Simulation summary

DFT-r2SCAN gives Ca$_{3}$Cu$_{4}$Si$_{4}$ [Immm] a K$_{0}$ of 82 GPa.
DFT-r2SCAN predicts that Sm$_{3}$MnGaS$_{7}$ [P6$_{3}$] has a K$_{0}$ of 63 GPa.